DFT results

Task: estimate the LAK ΔSCF on r2SCAN geometries result for the O atom (of those within 4 Å) whose 1s level changes most at an O vacancy (charge +2) in low-density a-InGaZnO4 model with ρ = 5.24 g·cm⁻³ (remark: not checked against measurements; a learned potential made the glass; without the cell's charged background, about 0.2 eV higher per unit of positive charge; some sites aren't minima in HSE06; most sites include a lasting rearrangement of the glass).
Answer: core-level O 1s binding-energy shift (relative to its element's mean in the defect-free film, mean over the 3 sites where it's bonded to 2 In and 2 Zn) 0.02 eV and core-level O 1s binding-energy shift (relative to its element's mean in the defect-free film, mean over the 5 sites where it's bonded to 1 In, 1 Ga and 1 Zn) 0.64 eV

Task: estimate the HSE06-D3(BJ)//r2SCAN+rVV10 result for the etch step (*O)3Si(OH) + HF(g) + H2O(g) → (*O)3SiF + H2O(g) + H2O(g) (HF replacing OH, with H2O as the proton's relay) on amorphous SiO2 surface with an OH density of 4.1 nm⁻² (initial d(Si–O) = 1.60, 1.63, 1.64, 1.64 Å at one Si site, 1.45 nm² supercell) (remark: r2SCAN+rVV10 missed its lab check on barriers; one patch of a glass that a learned potential made; one site of one small amorphous model; the surface is metastable, as it has a lower form).
Answer: activation barrier (from the adsorbed state) 0.90 eV, transition-state energy (relative to the separated reactants) -0.42 eV, reverse barrier (from the adsorbed products) 0.79 eV and overall barrier (largest rise from any state to a later one, desorption included) 1.04 eV

Q: What does HSE06 hybrid DFT give for a defect pair of carbon at the oxygen position and silicon at the hafnium position in monoclinic hafnium dioxide (charge +3, spin 1/2, on the O site with 3 Hf at a mean 2.08 Å, about C1 symmetry, nucleus: C with 2 O at 1.33 to 1.38 Å, 1 Si at 1.84 Å and 1 Hf at 2.71 Å, part of the defect and with the most spin)?
A: The principal ¹³C hyperfine value (smallest in size) is 65.8 MHz, the principal ¹³C hyperfine value (middle in size) is 66.8 MHz, the principal ¹³C hyperfine value (largest in size) is 232 MHz and the core-polarization part of the isotropic ¹³C hyperfine coupling is -60.9 MHz.